Task: estimate the DFT-HSE06 result for the (110) BaCaAu₂ surface (No. 123) (10.6 Å film) (remark: doubtful: it includes the strain energy of another functional's geometry).
Answer: surface energy σ 0.49 J/m²